First-principles data

Q: What does GGA-PBEsol give for CoNiRuSi6 [#156] (under biaxial strain of +3% in the (0001) plane)?
A: The lattice strain perpendicular to the (0001) planes is -2.343 %.

Q: What does rev-vdW-DF2 give for h-BN [#194] (under biaxial strain of +0.75% in the (0001) plane)?
A: The lattice strain perpendicular to the (0001) planes is 0.128 %.

Q: What does GGA-PBEsol give for wurtzite FLi [#186] (under biaxial strain of -1% in the (0001) plane)?
A: The lattice strain perpendicular to the (0001) planes is 1.256 %.

Q: What does rev-vdW-DF2 give for PtSe4Ti [#164] (under biaxial strain of -2% in the (0001) plane)?
A: The lattice strain perpendicular to the (0001) planes is 2.523 %.

Q: What does GGA-PBEsol give for O2Ti [#154] (under biaxial strain of +1.6% in the (0001) plane)?
A: The lattice strain perpendicular to the (0001) planes is -2.127 %.

Q: What does LDA give for AsCdHgI [#160] (under biaxial strain of -3% in the (0001) plane)?
A: The lattice strain perpendicular to the (0001) planes is 2.076 %.

Task: estimate the PBE+D3(BJ) result for ordered AlTe0.25Se0.5S0.25 [#156] (under biaxial strain of -0.75% in the (0001) plane).
Answer: lattice strain perpendicular to the (0001) planes 0.418 %

Q: What does r²SCAN give for FeVO3 [R3c] (+3% biaxial strain in the (0001) plane)?
A: The lattice strain perpendicular to the (0001) planes is -3.034 %.

Task: estimate the GGA-PBE result for AlBiO3 [#160] (under biaxial strain of -3% in the (0001) plane).
Answer: lattice strain perpendicular to the (0001) planes 0.812 %

Q: What does GGA-PBEsol give for Lu2Zn17 [R-3m] (+1.6% biaxial strain in the (0001) plane)?
A: The lattice strain perpendicular to the (0001) planes is -0.834 %.

Q: What does GGA-PBEsol give for SeZn [#160] (under biaxial strain of +0.5% in the (0001) plane)?
A: The lattice strain perpendicular to the (0001) planes is -0.319 %.

Q: What does GGA-PBEsol give for In2GaAlSb4 [P3m1] (+2.4% biaxial strain in the (0001) plane)?
A: The lattice strain perpendicular to the (0001) planes is -1.208 %.

Task: estimate the PBE+D3(BJ) result for MoS4Sn [#187] (under biaxial strain of -2% in the (0001) plane).
Answer: lattice strain perpendicular to the (0001) planes 0.699 %

Q: What does r²SCAN give for ordered W0.5Mo0.5N [#194] (under biaxial strain of -1.5% in the (0001) plane)?
A: The lattice strain perpendicular to the (0001) planes is 0.825 %.

Task: estimate the GGA-PBE result for ordered CdSe0.5Te0.5 [#160] (under biaxial strain of +2.4% in the (0001) plane).
Answer: lattice strain perpendicular to the (0001) planes -1.836 %

Task: estimate the r²SCAN result for AuC2N2Na [#148] (under biaxial strain of +0.5% in the (0001) plane).
Answer: lattice strain perpendicular to the (0001) planes -0.260 %

Task: estimate the GGA-PBEsol result for AlO4ScZn [#160] (under biaxial strain of -3% in the (0001) plane).
Answer: lattice strain perpendicular to the (0001) planes 2.540 %

Q: What does GGA-PBE give for ordered ZnS0.5Se0.5 [#156] (under biaxial strain of -4.5% in the (0001) plane)?
A: The lattice strain perpendicular to the (0001) planes is 2.684 %.

Q: What does GGA-PBEsol give for CuPt-ordered InSb0.5As0.5 [#160] (under biaxial strain of -2.4% in the (0001) plane)?
A: The lattice strain perpendicular to the (0001) planes is 1.543 %.

Q: What does GGA-PBEsol give for ordered Ga0.5Al0.5N [#156] (under biaxial strain of +3% in the (0001) plane)?
A: The lattice strain perpendicular to the (0001) planes is -1.618 %.

Task: estimate the GGA-PBE result for AsPSiZn [#160] (under biaxial strain of -3% in the (0001) plane).
Answer: lattice strain perpendicular to the (0001) planes 1.655 %

Task: estimate the GGA-PBEsol result for AgLaNCl [R3m] (+1% biaxial strain in the (0001) plane).
Answer: lattice strain perpendicular to the (0001) planes -1.092 %

Task: estimate the GGA-PBEsol result for ordered In0.5Al0.5N [#156] (under biaxial strain of +1% in the (0001) plane).
Answer: lattice strain perpendicular to the (0001) planes -0.588 %

Q: What does LDA give for BrC2Y3 [#164] (under biaxial strain of +0.75% in the (0001) plane)?
A: The lattice strain perpendicular to the (0001) planes is -0.450 %.